DFT results

At the r2SCAN level, Sc6Sn2As (P-62m, no. 189) shows a density of states within about 0.2 eV of the Fermi level of 1.128 states/eV per atom.

At the vdW-DF level, Pd5SnPb (P4/mmm, no. 123) shows a density of states within about 0.2 eV of the Fermi level of 0.267 states/eV per atom.

At the r2SCAN level, Ti4N5 (C2/m, no. 12) shows a density of states within about 0.2 eV of the Fermi level of 0.227 states/eV per atom.

According to HSE06, AgAl5 (P4/mmm, no. 123) has a density of states within about 0.2 eV of the Fermi level of 0.302 states/eV per atom.

At the LDA level, TaCo5Al4 (P4/mmm, no. 123) (at 12 GPa) shows a density of states within about 0.2 eV of the Fermi level of 0.360 states/eV per atom.

According to r2SCAN, W2GaC (P63/mmc, no. 194) (using the Cr2GaC cell parameters) has a density of states within about 0.2 eV of the Fermi level of 0.438 states/eV per atom, an elastic constant C11 of 525.5 GPa, an elastic constant C12 of 385.8 GPa, an elastic constant C13 of 572.9 GPa, an elastic constant C33 of 655.4 GPa and an elastic constant C44 of 316.7 GPa.

According to MVS, Sr2VGeO6 (Fm-3m) (+2.25% shear strain between [001] and [110]) has a density of states within about 0.2 eV of the Fermi level of 0.422 states/eV per atom, a spin polarisation near the Fermi level of 100 % and a largest spin moment on one atom of 1.027 μB.

When unstrained Fe2O3 (α, corundum, R-3c) is measured, the ordered moment is 5 μB (for Fe, approximate, neutron diffraction). According to r2SCAN, post-perovskite iron(III) oxide (Cmcm, no. 63) (ε_biax = -1.6% in the (001) plane) has a density of states within about 0.2 eV of the Fermi level of 0.285 states/eV per atom, a spin polarisation near the Fermi level of 60.89 %, a largest spin moment on one atom of 4.101 μB, an energy relative to the unstrained cell of 5.471 meV/atom and a mean in-plane stress, positive in tension of -5.337 GPa.

At the LDA level, LiO2 (Fm-3m) shows a density of states within about 0.2 eV of the Fermi level of 0.663 states/eV per atom, a mean Fermi velocity of 6.364 10⁵ m/s and an energy relative to the Pnnm structure of 945.2 meV/atom.

According to PBEsol, Au2In3Sb2 (Fmm2, no. 42) (using the Au2In3Bi2 cell parameters) has a density of states within about 0.2 eV of the Fermi level of 0.455 states/eV per atom.

According to r2SCAN, TaFeCo4 (F-43m, no. 216) (using the HfFeCo4 cell parameters) has a density of states within about 0.2 eV of the Fermi level of 0.943 states/eV per atom, a spin polarisation near the Fermi level of -59.69 % and a largest spin moment on one atom of 3.063 μB.

At the r2SCAN level, K2Cu (P6/mmm, no. 191) shows a density of states within about 0.2 eV of the Fermi level of 0.393 states/eV per atom and a mean Fermi velocity of 6.408 10⁵ m/s.

According to LDA, GeSnC (I-4m2, no. 119) has a density of states within about 0.2 eV of the Fermi level of 0.290 states/eV per atom.

According to BEEF-vdW, Pt2Pd3Cu (P4/mmm) has a density of states within about 0.2 eV of the Fermi level of 1.536 states/eV per atom.

According to AM05, SrPdCu4 (P-6m2) (+0.75% biaxial strain in the (0001) plane) (remark: doubtful: the k-mesh, or the interpolation on it, may be too coarse) has a density of states within about 0.2 eV of the Fermi level of 0.303 states/eV per atom.

According to revTPSS, BaIrIn2 (Cmcm, no. 63) (at 2 GPa) has a density of states within about 0.2 eV of the Fermi level of 0.479 states/eV per atom.

At the mBEEF level, Au5Ni4 (C2/m) shows a density of states within about 0.2 eV of the Fermi level of 0.824 states/eV per atom and a largest spin moment on one atom of 0.682 μB.

According to LDA, Ni5InP (P4/mmm) has a density of states within about 0.2 eV of the Fermi level of 0.226 states/eV per atom.

At the r²SCAN+rVV10 level, MoZn (I4/mmm, no. 139) (ε_biax = +2% in the (100) plane) shows a density of states within about 0.2 eV of the Fermi level of 0.339 states/eV per atom, an energy relative to the unstrained cell of 11.48 meV/atom and a mean in-plane stress, positive in tension of 6.015 GPa.

According to LDA, AuLi2 (Immm, no. 71) has a density of states within about 0.2 eV of the Fermi level of 0.280 states/eV per atom and a mean Fermi velocity of 7.864 10⁵ m/s.

At the r²SCAN+rVV10 level, La6CoSn2 (P-62m, no. 189) (ε_biax = +1.5% in the (0001) plane) shows a density of states within about 0.2 eV of the Fermi level of 1.243 states/eV per atom, an energy relative to the unstrained cell of 3.415 meV/atom and a mean in-plane stress, positive in tension of 1.175 GPa.

At the r2SCAN level, Hf2CAs (P63/mmc, no. 194) (using the Hf2CSb cell parameters) shows a density of states within about 0.2 eV of the Fermi level of 0.571 states/eV per atom, a shear modulus (Hill average) of 55.65 GPa, a Young's modulus (Hill average) of 142.1 GPa, an elastic constant C11 of 180.2 GPa, an elastic constant C12 of 88.44 GPa and an elastic constant C13 of 72.21 GPa.

According to LDA, Ti4Mo3 (C2/m, no. 12) has a density of states within about 0.2 eV of the Fermi level of 1.329 states/eV per atom.

According to TPSS, TiWIr6 (P-6m2) has a density of states within about 0.2 eV of the Fermi level of 0.391 states/eV per atom.